{"compound": "HgMg3", "space_group": "R32, #155", "system": "structure optimized with r2SCAN", "method": "HSE06 + Boltzmann transport with a constant mean free path", "remark": "not checked against measurements", "transverse orbital magnetoresistance Δρ/ρ (averaged over three axes, with field times mean free path at 100 T nm) [%]": 9.6, "transverse orbital magnetoresistance Δρ/ρ (averaged over three axes, with field times mean free path at 1000 T nm) [%]": 150, "longitudinal orbital magnetoresistance Δρ/ρ (averaged over three axes, with field times mean free path at 100 T nm) [%]": 5.2, "longitudinal orbital magnetoresistance Δρ/ρ (averaged over three axes, with field times mean free path at 1000 T nm) [%]": 62}
{"compound": "ZrHfO4", "space_group": "P-1, #2", "system": "point defect S_O, chemically ordered alloy, 2i lattice site, neighbour shell of 1 Hf, 2 Zr and 1 O with mean radius 2.20 Å", "method": "DFT (r2SCAN)", "Bader charge of the S atom (defect charge +6) [e]": 2.58, "Bader charge of the S atom (defect charge +4) [e]": 0.90, "Bader charge of the S atom (defect charge +2) [e]": -0.13, "Bader charge of the S atom (defect charge 0) [e]": -1.14}
{"compound": "aqueous [TiF5(H2O)]⁻", "system": "octahedral, singlet", "method": "B3LYP-D4/C-PCM with no outer waters", "highest harmonic wavenumber [cm-1]": 3826}
{"compound": "gaseous Fe(NO)2⁺", "system": "doublet, cation of: dinitrosyliron", "method": "ωB97M-V//ωB97X-D3(BJ)", "remark": "the quartet is spin-contaminated, so the true gap may differ much; spin-contaminated", "electronic energy of the quartet relative to the doublet [eV]": 0.40}
{"compound": "the gas-phase dissociation AlMe2F⁻ → AlMeF + CH3⁻", "method": "ωB97M-V//ωB97X-D3(BJ)", "remark": "not checked against measurements; the ion is at best metastable", "dissociation energy at 0 K [eV]": 3.56}
{"compound": "amorphous phase of In-Ga-Zn-O with 4:1:1 cation stoichiometry", "system": "O atom (bonded to 3 In; 3.03 Å from the defect) at an O vacancy holding two H (charge +2; as one H on metal and a hydroxyl; the missing O was bonded to 4 In; nearest metals In at 2.1 Å, In at 2.2 Å, In at 2.3 Å, In at 2.7 Å and In at 3.6 Å)", "method": "DFT (r2SCAN)", "remark": "not checked against measurements; a learned potential made the glass; includes a lasting rearrangement of the glass; without the cell's charged background, about 0.2 eV higher per unit of positive charge; with the core hole its sign may differ", "initial-state O 1s binding-energy shift (relative to its element's mean in the defect-free film) [eV]": 0.03, "initial-state O 1s binding-energy shift (relative to the same atom without the defect) [eV]": -0.04}
{"compound": "carbon-doped oxide (SiCOH) with two CH3 for every three Si (amorphous Si27C18O45H54 model)", "system": "one H2O molecule, at the minimum-energy site of one simulation cell, centre 2.63 Å from the closest atom of the guest-free glass, closest contact H···O = 2.05 Å", "method": "rev-vdW-DF2 on r2SCAN+rVV10 geometries", "remark": "not checked against measurements; the glass is a bond-switching model", "solution energy (from the free gas, negative if bound) [eV]": -0.51}
{"compound": "H interstitial in amorphous In-Ga-Zn-O (In:Ga:Zn = 3:1:1)", "system": "average of O sites with first-shell composition In2Zn2", "method": "DFT (r2SCAN)", "remark": "a learned potential made the glass; not checked against measurements", "energy relative to the average O site (charge +1) [eV]": -0.08}
{"compound": "free-standing wurtzite (P6_3mc) ZnO(11-20) slab with 10 cation layers", "system": "H2O coverage of 1 per 29 Å² on each side", "method": "one-shot HSE06 on r2SCAN+rVV10 orbitals and geometries", "remark": "not checked against measurements; sensitive to the arrangement of H", "change in ionisation energy from the bare film (from the bulk band edge, mean of both faces) [eV]": 0.09}
{"compound": "amorphous In2O3", "system": "O atom (neighbours In at 2.07 Å (which has 5 O), In at 2.17 Å (6 O), In at 2.24 Å (6 O); 2.66 Å from the defect) at an O vacancy (charge +2; the missing O was bonded to 4 In; nearest metals In at 2.1 Å, In at 2.2 Å, In at 2.3 Å, In at 2.7 Å and In at 3.5 Å), broadening = 1 eV, energy calibrated to expt. ZnO peak", "method": "r2SCAN with a full core hole", "remark": "not checked against measurements; a learned potential made the glass; the structure isn't a minimum in HSE06; includes a lasting rearrangement of the glass", "peak cross-section of the O K-edge absorption (1st of 4 peaks) [Mb]": 1.02, "peak cross-section of the O K-edge absorption (2nd of 4 peaks) [Mb]": 0.53, "peak cross-section of the O K-edge absorption (3rd of 4 peaks) [Mb]": 0.75, "peak cross-section of the O K-edge absorption (4th of 4 peaks) [Mb]": 0.53}
{"compound": "trigonal NbLiO3", "system": "point defect Ga_Nb", "method": "r2SCAN with HSE06 band edges", "remark": "a charge may not be stable; the carriers may be the host's own; a further charge may be stable", "highest stable charge [e]": 4}
{"compound": "cubic BAs", "system": "point defect Al_B, uncharged defects at 1E20/cm3, 300 K, relaxation-time approx.", "method": "PBEsol (partly with r2SCAN force constants) + T-matrix and Boltzmann transport", "remark": "the same calculation in r2SCAN missed its lab check", "phonon frequency (below which 50% of the heat is carried) [THz]": 3.2, "phonon mean free path (below which 50% of the heat is carried) [nm]": 260}
{"compound": "interstitial oxygen in amorphous indium gallium oxide (In:Ga = 1:5)", "system": "site that at defect charge 0 hosts a peroxo group, with two O–Ga bonds of 1.91 and 2.07 Å from one O and two of 1.98 and 2.29 Å from the other", "method": "DFT (r2SCAN)", "remark": "a learned potential made the glass; not checked against measurements, and a related check on crystals missed; one site in one model", "transition level above valence band (0/-2) [eV]": 1.14}
{"compound": "bare Mo(110)", "system": "reaction Ru(dmpd)2 → C14H21Ru* + H* (by C-H scission; Ru(dmpd)2 = bis(2,4-dimethylpentadienyl)ruthenium), 1.12 nm² cell", "method": "optB88-vdW//r2SCAN+rVV10", "remark": "not checked against measurements", "reaction energy (from the separated reactants to the adsorbed products, with the surface annealed) [eV]": -5.11}
{"compound": "clean Cu(111)", "system": "C atom (bonded to 2 H, C and Si) of intact adsorbed Si(nPr)(OMe)3, adsorbate coverage of 0.67 per nm²", "method": "r2SCAN ΔSCF on r2SCAN+rVV10 geometries", "remark": "not checked against measurements", "initial-state part of the C 1s shift (relative to C bonded to 2 H, C and Si in gaseous Si(nPr)(OMe)3, after adding the adsorbate-free surface's work function) [eV]": 1.45}
{"compound": "zircon-type HfSiO4", "system": "point defect V_O, charge -1, spin 1/2, about Cs symmetry, nucleus: Hf with 7 O at 2.11 to 2.26 Å, 3.36 Å from the atom with the most spin", "method": "DD-PBE0 on HSE06 geometries", "remark": "this charge is never the stable one", "net spin on the atom (in its Voronoi cell) [electrons]": 0.223}